r2SCAN+rVV10 predicts that a bilayer of GaSe-type In2SeTe (Se-In-In-Te from the bottom) on GaSe-type In2SeTe (Te-In-In-Se from the bottom) with its upper layer shifted 7/12 of the cell's long diagonal from AbbA AccA stacking (sites lettered from the bottom, anions in capitals, AbbA BaaB is at 1/3) (remark: not checked against measurements) has a relative stacking energy (reference: AbbA BaaB) of 11.92 meV per unit cell and a spacing of the atomic planes bounding the van der Waals gap of 3.096 Å.
harmonic transition-state theory on r2SCAN+rVV10//rev-vdW-DF2 predicts that the transfer of the cyclo[C(CH₂)CHCHCHCH] ligand from Rh(cyclo[C(CH₂)CHCHCHCH])(chd)* to the Rh(100) surface, leaving Rh(chd)* (chd: 1,3-cyclohexadiene) (remark: the same calculation in rev-vdW-DF2 missed its lab check on barriers) has a lg(k_rev/s⁻¹) at 300 °C, site-normalised, unit coverages of 10.2.